DFT results

HgCu2SiTe3S [Cm, monoclinic], sodium in an interstitial position by the study of a defect (r²SCAN+rVV10, against HSE06's band edges) => E_form (mid-gap Fermi level, growth conditions favoring the defect) 1.31 eV, interstitial E_f at E_F = E_g/2 (elemental chemical potential) -0.71 eV
ZrSi2O6 [C2/c, monoclinic], antimony in an interstitial position by the study of a defect (r²SCAN, against HSE06's band edges) => E_form (mid-gap Fermi level, growth conditions favoring the defect) 3.31 eV, interstitial E_f at E_F = E_g/2 (elemental chemical potential) 3.31 eV
alpha-quartz SiO2 [P3221], Ga on Si's site by the study of a defect (r²SCAN, against HSE06's band edges, with one trapped carrier's self-interaction removed) => E_form (mid-gap Fermi level, growth conditions favoring the defect) 0.81 eV
Mo5Cu4O17 [P-1, triclinic], arsenic replacing oxygen by the study of a defect (r²SCAN, against HSE06's band edges) => E_form (mid-gap Fermi level, growth conditions favoring the defect) 3.44 eV
orthorhombic TiY2O5 [Pnma, orthorhombic], cobalt in an interstitial position by the study of a defect (r²SCAN, against HSE06's band edges) => E_form (mid-gap Fermi level, growth conditions favoring the defect) 1.59 eV, interstitial E_f at E_F = E_g/2 (elemental chemical potential) 1.59 eV
BeSnAsP [Cc], Cr on Sn's site by the study of a defect (r²SCAN, against HSE06's band edges) => E_form (mid-gap Fermi level, growth conditions favoring the defect) 1.66 eV
Ag2HgGeSeS3 [Cm], Ni on Ag's site by the study of a defect (r²SCAN, against HSE06's band edges) => E_form (mid-gap Fermi level, growth conditions favoring the defect) 0.36 eV
La2NHCl2 [Ibam, orthorhombic], palladium replacing lanthanum by the study of a defect (r²SCAN, against HSE06's band edges) => E_form (mid-gap Fermi level, growth conditions favoring the defect) 3.90 eV
AuO [C2/m], interstitial Cd by the study of a defect (r²SCAN+rVV10, against HSE06's band edges) => E_form (mid-gap Fermi level, growth conditions favoring the defect) 3.28 eV, interstitial E_f at E_F = E_g/2 (elemental chemical potential) 0.02 eV
HgAg2GeTe3S [Cm, monoclinic], titanium replacing silver by the study of a defect (r²SCAN+rVV10, against HSE06's band edges) => E_form (mid-gap Fermi level, growth conditions favoring the defect) 2.44 eV
As2Te2Se [R-3m], Sn on As's site by the study of a defect (r²SCAN+rVV10, against HSE06's band edges) => E_form (mid-gap Fermi level, growth conditions favoring the defect) 0.42 eV
CuAu-type GaInAs2, zinc replacing gallium by the study of a defect (r²SCAN+rVV10, against HSE06's band edges) => E_form (mid-gap Fermi level, growth conditions favoring the defect) 0.01 eV
cubic InP [F-43m, cubic], platinum replacing indium by the study of a defect (r²SCAN+rVV10, against HSE06's band edges) => E_form (mid-gap Fermi level, growth conditions favoring the defect) 2.92 eV
Be4CdTe5 [I-4m2, tetragonal], silicon replacing tellurium by the study of a defect (r²SCAN+rVV10, against HSE06's band edges) => E_form (mid-gap Fermi level, growth conditions favoring the defect) 1.25 eV
BiAl2P [I-42d, tetragonal], copper replacing aluminum by the study of a defect (r²SCAN+rVV10, against HSE06's band edges) => E_form (mid-gap Fermi level, growth conditions favoring the defect) 2.11 eV
AgBO2 [Cc, monoclinic], nickel replacing boron by the study of a defect (r²SCAN, against HSE06's band edges) => E_form (mid-gap Fermi level, growth conditions favoring the defect) 1.24 eV, ΔH_f of the defect at E_F = E_VBM + E_g/2 on its energetically preferred site, in its most favorable growth limit 1.24 eV
Cu2SiTe2Se [Cmc2_1, orthorhombic], nickel in an interstitial position by the study of a defect (r²SCAN, against HSE06's band edges) => E_form (mid-gap Fermi level, growth conditions favoring the defect) 1.40 eV, interstitial E_f at E_F = E_g/2 (elemental chemical potential) 0.75 eV
SnHgCuAgSe4 [I-4, tetragonal], lithium in an interstitial position by the study of a defect (r²SCAN, against HSE06's band edges) => E_form (mid-gap Fermi level, growth conditions favoring the defect) 0.24 eV, interstitial E_f at E_F = E_g/2 (elemental chemical potential) -1.80 eV
BeZnSi2N4 [I-4, tetragonal], magnesium in an interstitial position by the study of a defect (r²SCAN, against HSE06's band edges) => E_form (mid-gap Fermi level, growth conditions favoring the defect) 5.87 eV, interstitial E_f at E_F = E_g/2 (elemental chemical potential) 4.26 eV
Nd2BaS4 [I-42d, tetragonal], phosphorus replacing sulfur by the study of a defect (r²SCAN+rVV10, against HSE06's band edges) => E_form (mid-gap Fermi level, growth conditions favoring the defect) 1.21 eV
diamond-cubic Ge [Fd-3m], interstitial Li by the study of a defect (r²SCAN, against HSE06's band edges) => E_form (mid-gap Fermi level, growth conditions favoring the defect) 0.68 eV, interstitial E_f at E_F = E_g/2 (elemental chemical potential) 0.07 eV
Ga3LaSrO7 [Cmm2, orthorhombic], chlorine in an interstitial position by the study of a defect (r²SCAN, against HSE06's band edges) => E_form (mid-gap Fermi level, growth conditions favoring the defect) 1.49 eV, mid-gap formation enthalpy ΔH_f of the Cl interstitial (Δμ_Cl = 0 relative to the element) 0.09 eV
γ-B, sodium at a substitutional site by the study of a defect (r²SCAN, against HSE06's band edges) => E_form (mid-gap Fermi level, growth conditions favoring the defect) 4.41 eV
SrGeO3 [Pm-3m], O vacancy by the study of a defect (r²SCAN, against HSE06's band edges) => E_form (mid-gap Fermi level, growth conditions favoring the defect) -1.57 eV
InZn3AgS5 [P1, triclinic], lithium in an interstitial position by the study of a defect (r²SCAN, against HSE06's band edges) => E_form (mid-gap Fermi level, growth conditions favoring the defect) 0.96 eV, interstitial E_f at E_F = E_g/2 (elemental chemical potential) -1.27 eV
Sc3YO6 [Ia-3, cubic], tin replacing yttrium by the study of a defect (r²SCAN, against HSE06's band edges) => E_form (mid-gap Fermi level, growth conditions favoring the defect) -0.28 eV
β-Ga2O3 [C2/m, monoclinic], beryllium replacing gallium by the study of a defect (r²SCAN, against HSE06's band edges, with one trapped carrier's self-interaction removed) => E_form (mid-gap Fermi level, growth conditions favoring the defect) 1.29 eV
Cd4Se3S [Pmn21], interstitial Zn by the study of a defect (r²SCAN, against HSE06's band edges, with one trapped carrier's self-interaction removed) => E_form (mid-gap Fermi level, growth conditions favoring the defect) 0.79 eV, interstitial E_f at E_F = E_g/2 (elemental chemical potential) 0.44 eV
rhombohedral BiAlO3 [R3c], Bi on Al's site by the study of a defect (r²SCAN, against HSE06's band edges) => E_form (mid-gap Fermi level, growth conditions favoring the defect) 2.81 eV
AlCd2AgTe4 [I-42m, tetragonal], carbon in an interstitial position by the study of a defect (r²SCAN+rVV10, against HSE06's band edges) => E_form (mid-gap Fermi level, growth conditions favoring the defect) 4.61 eV, interstitial E_f at E_F = E_g/2 (elemental chemical potential) 4.61 eV
Ga7Te10 [R32, rhombohedral], arsenic replacing tellurium by the study of a defect (r²SCAN+rVV10, against HSE06's band edges) => E_form (mid-gap Fermi level, growth conditions favoring the defect) 0.98 eV
Si2BAs [I-42d, tetragonal], phosphorus in an interstitial position by the study of a defect (r²SCAN, against HSE06's band edges) => E_form (mid-gap Fermi level, growth conditions favoring the defect) 5.26 eV, interstitial E_f at E_F = E_g/2 (elemental chemical potential) 4.20 eV